substitutional Ge on an In site with added H near the amorphous HfO2/amorphous In2O3 interface, 3.1 Å into the a-In2O3 from interface 1 | r²SCAN (remark: one site in one model; shallow levels aren't counted) | stable charge with the Fermi level at the VBM of amorphous In2O3: 4 e | stable charge with the Fermi level at the CBM of amorphous In2O3: 2 e